Simulation summary

Compound & Space group & Case & Method & Remark & Result & observed \\
\hline
rhombohedral NaN$_3$ & - & uniaxial strain ∥ [0001]: +3% & r²SCAN & - & harmonic average of the effective mass of holes over crystal directions 2.166 m0; strain energy 3.748 meV/atom; σ$_{uniaxial}$ (tensile > 0) 2.848 GPa & - \\
ScAlN2 & P3m1 & -4.5% biaxial strain in the (0001) plane, other dimensions held & LAK & - & harmonic average of the effective mass of holes over crystal directions 1.684 m0; strain energy 71.40 meV/atom; mean in-plane stress (negative in compression) -21.22 GPa & - \\
antifluorite Rb$_2$S & - & - & PBE & doubtful & harmonic average of the effective mass of holes over crystal directions 2.822 m0 & - \\
Li$_2$CaPbO$_4$ & I-42m, No. 121 & - & LAK & - & harmonic average of the effective mass of holes over crystal directions 3.557 m0 & - \\
ZnTe & F-43m & - & LDA & - & harmonic average of the effective mass of holes over crystal directions 0.169 m0 & hole mass 0.6 m_e (zinc blende, single value) \\
CdZnTe$_2$ & P-4m2, No. 115 & - & PBE & - & harmonic average of the effective mass of holes over crystal directions 0.171 m0 & - \\
matlockite (PbFCl) & P4/nmm & - & LDA & doubtful & harmonic average of the effective mass of holes over crystal directions 1.535 m0 & - \\
BaAgSF & P4/nmm & - & PBEsol & - & harmonic average of the effective mass of holes over crystal directions 0.764 m0; shear modulus (VRH average) 28.66 GPa; Young's modulus (Voigt–Reuss–Hill average) 74.48 GPa; elastic stiffness constant C$_{11}$ 111.0 GPa; elastic stiffness constant C$_{12}$ 34.78 GPa & - \\